{"formula": "low-density a-InGaZnO4 (ρ = 5.53 g/cm³)", "case": "O atom (bonded to 1 In and 2 Ga; 3.85 Å from the defect) at two interstitial H from a split H2 (charge 0; as one H on metal and a hydroxyl; the metals nearest to either H are Zn at 1.7 Å, Zn at 1.7 Å, Zn at 2.3 Å, Ga at 2.4 Å and Ga at 2.6 Å)", "xc": "r2SCAN meta-GGA", "remark": "not checked against measurements; a learned potential made the glass; with the core hole its sign may differ", "O 1s binding energy shift in the initial-state approximation, relative to the O mean in the pristine film [eV]": 0.31, "initial-state ΔBE(O 1s) vs. the same atom without the defect [eV]": 0.07}
{"formula": "a-In–Ga–Zn–O with cation ratio In:Ga:Zn = 1:1:2", "case": "Ga atom (neighbours O at 1.81, 1.84 and 1.85 Å; H at 1.69 Å; nearest metal Zn at 2.87 Å; 1.69 Å from the defect) at an O vacancy with one H 3.4 Å away (charge -1; as H on metal; the missing O was bonded to 1 Ga and 3 Zn; the metals nearest to the vacant site are Zn at 1.5 Å, Ga at 1.6 Å, Zn at 2.8 Å, Zn at 3.3 Å and Zn at 3.4 Å)", "xc": "LAK ΔSCF on r²SCAN geometries", "remark": "not checked against measurements; a learned potential made the glass; metals trap two of the electrons, and in HSE06 such forms are almost never as stable as charge +1; without the cell's charged background, about 0.2 eV higher per unit of positive charge", "core-electron binding energy shift ΔCEBE of Ga 2p from the Ga mean in the defect-free film [eV]": 0.39}
{"formula": "the gas-phase ligand exchange Co(acac)2 + BCl3 → Co(acac)Cl + BCl2OC(CH3)(CHC(CH3)(O))", "case": "acac: acetylacetonate", "xc": "r²SCAN-D4//ωB97X-D3(BJ)", "remark": "not checked against measurements", "ΔH≠ at T = 298 K, quartet spin surface, step 1 of 2, relative to separated reactants [kJ/mol]": -26.8}
{"formula": "hydrogen substituting for a single nickel atom 3.8 Å beneath the nickel-terminated (100) surface of delta-Ni2Si", "case": "b<a<c, H to one side of the vacancy, vacancy creation included", "xc": "BEEF-vdW on rescaled rev-vdW-DF2 geometries", "remark": "the same calculation in rev-vdW-DF2 missed its lab check on pure metals; the clean slab may be magnetic", "substitutional formation energy of H on the Ni site relative to ½ H2(g) and ferromagnetic bulk Ni [eV]": 2.03}
{"formula": "4H-SiC", "sg": "P63mc", "case": "interstitial P, 4H polytype, charge +1", "xc": "r²SCAN + T-matrix", "remark": "not checked against measurements; the defect's scattering is probably a little low; a charged defect's resonance can depend on the cell's size", "first (lowest) phonon-scattering resonance frequency, from phase shifts, whether sharp or broad [THz]": 5.3}
{"formula": "a-In–Ga–Zn–O with cation ratio In:Ga:Zn = 1:4:1", "case": "Ga atom (bonded to 4 O; 2.97 Å from the defect) at interstitial H (charge +1; as a hydroxyl; nearest metals Ga at 2.4 Å, Ga at 2.4 Å, Ga at 2.8 Å, Zn at 2.9 Å and Ga at 3.0 Å)", "xc": "r2SCAN meta-GGA", "remark": "such values missed their lab check; a learned potential made the glass", "C_Q(⁷¹Ga) [MHz]": 12.0, "EFG asymmetry parameter η": 0.68}
{"formula": "CHCC adsorbed on the Hf/N-terminated HfN(100) surface", "xc": "rev-vdW-DF2", "net Bader charge of the adsorbate [e]": -1.59, "change in work function due to adsorption of one adsorbate per 1.03 nm² [eV]": 0.78, "highest harmonic wavenumber of the adsorbate [1/cm]": 2965}
{"formula": "unsupported 6-cation-layer (100) slab cleaved from ferroelectric o-ZrO2 (Pca21)", "case": "clean 1×2 slab, polar direction c, 1 V_O and 1 substitutional Zn on Zr sites per 51 Å² cell, dopants in cation layer 2 (surface = 1)", "xc": "r²SCAN+rVV10", "remark": "not checked against measurements", "dissolution energy of wurtzite ZnO in the host, releasing monoclinic ZrO2 [eV per Zn]": 1.086, "change in vacuum-level offset upon doping (face nearer the dopants minus far face) [eV]": 0.19}
{"formula": "α-cristobalite SiO2(101) with 4.9 single silanols per nm²", "case": "band of the Si-O stretch of OH bonded to Si (mixed with the motion of the slab's own bonds; the lower in wavenumber of 2 such; one mode per cell) at the reacting site before the step O-HfI3* + H2O → O-HfI2(OH)* + HI (earlier: HfI4 binds at O-H and loses I as HI), 1.6 nm² cell", "xc": "rev-vdW-DF2", "mean length of the bonds involved in the stretch [angstrom]": 1.648}
{"formula": "amorphous oxide of Ga and Zn in the atomic ratio 2:1", "case": "O atom (neighbours Ga at 1.85 Å (which has 5 O), Zn at 1.88 Å (4 O), Zn at 1.95 Å (4 O)), sample 7, generated by quenching, no defect introduced, smeared by 1 eV, energy axis anchored to the peak position measured for ZnO", "xc": "r²SCAN with a full core hole", "remark": "such values missed their lab check; a learned potential made the glass", "leading-edge position of the O K-edge XAS at σ_abs = 0.25 Mb [eV]": 532.25, "centre of gravity of the oxygen K-edge X-ray absorption spectrum over 528–548 eV [eV]": 538.64, "location of the 1st of 4 maxima in the O K-edge absorption cross-section [eV]": 534.7, "energy position of oxygen K-edge XANES peak 2 of 4 [eV]": 537.2, "hν at O K-edge XAS peak 3 of 4 [eV]": 541.2, "position of the 4th of 4 absorption peaks at the O K edge [eV]": 545.3}
{"formula": "a-In–Ga–Zn–O with cation ratio In:Ga:Zn = 10:1:1", "case": "O atom (bonded to 1 In, 1 Ga and 1 Zn; to 2 In, 1 Ga and 1 Zn without the defect; 2.86 Å from the defect) at interstitial H (charge -1; as a hydroxyl; nearest metals Ga at 2.7 Å, Zn at 2.7 Å, In at 2.8 Å, In at 3.0 Å and In at 3.2 Å)", "xc": "r2SCAN meta-GGA", "remark": "such values missed their lab check; a learned potential made the glass; it may ionize in a larger cell; metals trap two of the electrons, and in HSE06 such forms are almost never as stable as charge +1; includes a lasting rearrangement of the glass", "electric quadrupole coupling constant C_Q of the O-17 nucleus [MHz]": 4.68, "EFG asymmetry parameter η": 0.32}
{"formula": "adsorbate-free Cu (111) facet", "case": "N atom (in C6H18N3Sn; bonded to 2 C and Sn, and to Cu of the surface) of reacted Sn(NMe2)4 (split into C6H18N3Sn (on Cu) and C2H6N (on Cu)), adsorption density 0.67 nm⁻²", "xc": "PBEsol ΔSCF on r²SCAN+rVV10 geometries", "remark": "not checked against measurements; other products may be lower", "N 1s BE shift vs. N bonded to 2 C and Sn in Sn(NMe2)4(g) (WF of adsorbate-free surface added) [eV]": -0.54}
{"formula": "amorphous In-Ga-Zn oxide (In:Ga:Zn = 3:2:1)", "case": "In atom (bonded to 5 O; 3.13 Å from the defect) at interstitial H (charge +1; as a hydroxyl; nearest metals In at 2.5 Å, In at 2.5 Å, In at 2.6 Å, In at 3.1 Å and Ga at 3.3 Å)", "xc": "HSE06 on r²SCAN geometries", "remark": "such values missed their lab check, which had only other elements; a learned potential made the glass", "C_Q (e²qQ/h) of ¹¹⁵In [MHz]": -134}
{"formula": "an extra Ni atom in amorphous SrTiO3", "case": "charge 0, mean over cells' lowest sites", "xc": "r²SCAN+rVV10 on r²SCAN geometries", "remark": "not checked against measurements; a learned potential made the glass", "insertion energy relative to bulk Ni [eV]": 1.52, "solution energy with a gas-phase Ni atom as reference [eV]": -3.33}
{"formula": "the aqueous cleavage of the B-O bond of B(OH)2-OSi(OH)3 (a cluster model of borosilicate glass) by H3PO4", "case": "1 further explicit water, etchant at 1 mol/L, associative path", "xc": "LC-ωPBE-D3(BJ)/SMD//B3LYP-D4", "remark": "this method missed its lab check", "relative Gibbs energy of the pre-reactive complex (25 °C, separated reactants as zero) [kJ/mol]": 8.1, "ΔG_TS1 relative to the sum of the isolated reactants (B–O bond making, T = 25 °C) [kJ/mol]": 41.5, "relative Gibbs energy of the intermediate adduct (25 °C, separated reactants taken as zero) [kJ/mol]": 34.7, "Gibbs free energy of TS2 (B–O bond cleavage with H transfer) relative to the separated reactants at 25 °C [kJ/mol]": 45.4, "G_rel of the product complex (25 °C, reference: infinitely separated reactants) [kJ/mol]": 20.6}
{"formula": "bare TiN(100)", "case": "N atom (in C2H6N; bonded to 2 C, and to Ti of the surface) of the adsorbed product of the step Hf(NMe2)3* → Hf(NMe2)2* + NMe2* (earlier: Hf(NMe2)4 dissociates at its bond to NMe2), coverage 0.86 per nm²", "xc": "PBEsol ΔSCF on r²SCAN+rVV10 geometries", "remark": "its lab check passed, but had no case like this; the program warned about the relaxation's electronic state; the product may have lower forms", "N 1s binding energy (referenced to the Fermi level, calibrated to one measured line) [eV]": 397.92, "N 1s BE shift from the substrate signal [eV]": 0.48}
{"formula": "SiMeCl3 adsorbed on bare monoclinic ZrO2(-111)", "case": "coverage 0.75 per nm², intact", "xc": "r²SCAN+rVV10", "remark": "at best metastable, as a reacted form is lower in r2SCAN+rVV10", "surface deformation energy [eV]": 1.00, "adsorbate preparation energy [eV]": 2.24, "ΔE_int of the deformed adsorbate and slab [eV]": -4.70, "nonlocal dispersion contribution to the adsorption energy [eV]": -0.50}
{"formula": "InAl3As4", "sg": "P-43m", "case": "Ge on Al's site, an ordered alloy", "xc": "HSE06 hybrid DFT", "closest germanium–arsenic distance, charge state +1 [angstrom]": 2.46, "off-center displacement of Ge (charge state +1) [angstrom]": 0.00, "closest germanium–arsenic distance, charge state -1 [angstrom]": 2.63, "off-center displacement of Ge (charge state -1) [angstrom]": 0.03}
{"formula": "Y at the (10-11)[1-210] symmetric tilt grain boundary in hcp Ru", "case": "one solute atom per 0.66 nm²", "xc": "RPBE", "remark": "the same calculation in r2SCAN missed its lab check", "segregation energy at the most stable site, relative to a substitutional site in bulk Ru (negative = favorable segregation) [eV]": -0.73}
{"formula": "monoclinic HfO2", "sg": "P21/c", "case": "Sn on Hf's site next to interstitial Cu, charge +2, spin 1/2, about C1 symmetry, nucleus: O with 1 Cu at 1.91 Å, 2 Hf at 2.15 to 2.21 Å and 1 Sn at 2.17 Å, 1.91 Å from the atom with the most spin", "xc": "PBEsol on HSE06 geometries", "remark": "the sign means little, as η is near 1", "e²qQ/h for ¹⁷O [MHz]": -3.28}
{"formula": "vapor-phase conversion of SnH3Cl and SiH4 into SnH4 and SiH3Cl by exchange of ligands", "xc": "transition-state theory with Eckart tunneling on CCSD(T)//ωB97X-D3(BJ)", "remark": "not checked against measurements; its basis overbinds saddles with such heavy atoms, so the barrier is probably too low", "log₁₀ of the second-order rate constant (cm³ molecule⁻¹ s⁻¹) in the infinite-pressure limit at 100 °C": -35.0, "log₁₀ of the second-order rate constant (cm³ molecule⁻¹ s⁻¹) in the infinite-pressure limit at 200 °C": -30.2, "log₁₀ of the second-order rate constant (cm³ molecule⁻¹ s⁻¹) in the infinite-pressure limit at 300 °C": -27.0, "log₁₀ of the second-order rate constant (cm³ molecule⁻¹ s⁻¹) in the infinite-pressure limit at 400 °C": -24.7}
{"formula": "homogeneous gas-phase protolytic reaction between AlFI2 and HI producing AlI3 and HF", "xc": "ωB97M-V//ωB97X-D3(BJ)", "298 K reaction enthalpy [kJ/mol]": 36.8, "molar Gibbs energy change on reaction at 100 °C and a pressure of 1 bar [kJ/mol]": 43.0, "molar Gibbs energy change on reaction at 200 °C and a pressure of 1 bar [kJ/mol]": 45.0, "molar Gibbs energy change on reaction at 300 °C and a pressure of 1 bar [kJ/mol]": 47.0, "molar Gibbs energy change on reaction at 400 °C and a pressure of 1 bar [kJ/mol]": 49.1}
{"formula": "Si-O bond breaking by F⁻(aq) in SiO2 modeled as a SiF3-OSiH3 cluster", "case": "microsolvated by 2 extra waters, 1 mol/L etchant, associative route", "xc": "LC-ωPBE-D3(BJ)/SMD//B3LYP-D4", "remark": "this method missed its lab check; no saddle was found, so a constrained structure stands in for it", "ΔG_TS1 relative to the sum of the isolated reactants (Si–F bond making, T = 25 °C) [kJ/mol]": 29.5}
{"formula": "C-type Y2O3", "case": "Al_Y, charge +1, spin 1/2, on the Y site with 6 O at a mean 2.28 Å, about C1 symmetry, nucleus: O with 4 Y at 2.23 to 2.36 Å, 2.76 Å from the atom with the most spin", "xc": "HSE06 hybrid DFT", "a_iso(¹⁷O) [MHz]": -13.3, "electron–nuclear dipolar coupling constant T for ¹⁷O (A∥ = A_iso + 2T) [MHz]": -11.3, "e²qQ/h for ¹⁷O [MHz]": 1.02, "EFG asymmetry parameter η": 0.82, "spin-up minus spin-down electron count in the atom's Voronoi cell [electrons]": 0.064, "s-projected spin magnetization within the atom's PAW sphere [electrons]": 0.002}
{"formula": "the transition state of the gas-phase addition MoO2(acac)2 + SiH2Cl2 → MoO(SiH2ClO)(acac)2Cl", "case": "singlet path; acac: acetylacetonate", "xc": "ωB97X-D3(BJ)", "modulus of the imaginary frequency ω‡ [1/cm]": 137, "total Hirshfeld charge of the reactant 1 fragment [e]": 0.40}
{"formula": "the aqueous cleavage of the Si-Si bond of SiH3-SiH3 (a cluster model of silicon) by HF2⁻", "case": "6 further explicit waters, etchant at 1 mol/L, an alternative to the lowest path found, associative path", "xc": "LC-ωPBE-D3(BJ)/SMD//B3LYP-D4", "remark": "this method missed its lab check", "ΔG‡(25 °C, largest rise from reactants or any earlier minimum) [kJ/mol]": 115.1}
{"formula": "La/Ta-codoped ZrO2 in the antipolar Pbca phase, 6.25 cation% La and 6.25 cation% Ta", "case": "in-plane lattice fixed to the polar phase's (001) plane at 0% biaxial strain, most stable orientation of this phase, one Zr28La2Ta2O64 special quasirandom structure", "xc": "HSE06 on r²SCAN+rVV10 geometries", "remark": "not checked against measurements", "ΔE_HOMO relative to the polar Pca2_1 film, aligned at the anions [eV]": -0.06, "lowest unoccupied level relative to that of the polar Pca21 film, aligned at the anions [eV]": -0.15}
{"formula": "wet-etch step in which aqueous H2O2 breaks the Ti-O bond of the TiO2 cluster model Ti(OH)F2-OTi(OH)3 while keeping its own O-O bond", "case": "3 added explicit waters, c(etchant) = 1 mol/L, via initial addition of the new group to the metal", "xc": "ωB97M-V/SMD//B3LYP-D4", "remark": "this method missed its lab check; includes the metal's uptake of water; the metal may hold too few waters; forms with a further bridge, which can be much lower, were left out", "E_rel(Int3) vs. separated reactants, bond unbroken, new non-aqua group on the metal [kJ/mol]": -135.7, "TS4 electronic energy relative to infinitely separated reactants (Ti-O bond scission) [kJ/mol]": -94.7, "ΔE_elec of the product complex vs. separated reactants [kJ/mol]": -114.9}
{"formula": "Zr diffusion along the Rh(111)/O-terminated α-quartz SiO2(0001) coincidence interface", "case": "coincidence-site match of 13:4 surface cells, θ = 13.9°, SiO2 strain -1.5%, -1.5%", "xc": "r2SCAN meta-GGA", "remark": "this method missed its lab check; an idealized interface; metastable, as the host can rebuild around the defect", "Q = E_f + Em along [-101] (E_f = 0 if no defect must form) [eV]": 2.93, "Q = E_f + Em along [1-21] (E_f = 0 if no defect must form) [eV]": 2.93, "change in diffusion activation energy from bulk to boundary (direction of lowest activation energy) [eV]": -0.54, "segregation-corrected activation energy difference, Qgb + E_seg − Q_bulk (easiest direction) [eV]": -4.14}
{"formula": "diamond cubic Si", "sg": "Fd-3m, No. 227", "case": "nearest-neighbor S_Si–S_Si pair, charge +1, spin 1/2, about D3d symmetry, nucleus: Si with 4 Si at 2.35 to 2.37 Å, 5.91 Å from the atom with the most spin, mean of 12 alike", "xc": "r²SCAN on HSE06 geometries", "remark": "probably depends on the cell's size; sensitive to the k-mesh; the isotropic part lacks core polarization", "²⁹Si a_iso [MHz]": -10.3, "anisotropic part b of the silicon-29 hyperfine interaction (where A∥ = a + 2b) [MHz]": -0.40}
{"formula": "oxygen vacancy (V_O) in the vicinity of the HfO2/GaAs(110) interface", "case": "0.8 Å into the amorphous HfO2 from interface 1, the upper (110) face of GaAs against HfO2, at a site bonded to 1 Ga + 2 Hf", "xc": "r2SCAN meta-GGA", "remark": "one site in one model; not converged with the cell's size; the same calculation in HSE06 missed its lab check", "effective U for charge state 0 [eV]": 1.31, "effective U for charge state -1 [eV]": 0.01}
{"formula": "adsorbed AlH(CH3)2 on NiAl(110) (mixed Al/Ni termination, CH3 precoverage 5.3 nm⁻²)", "case": "A = 0.94 nm²", "xc": "rev-vdW-DF2", "net Bader charge of the adsorbate [e]": 0.17, "change in surface work function after adsorption [eV]": 0.19, "highest harmonic wavenumber of the adsorbate [1/cm]": 2995}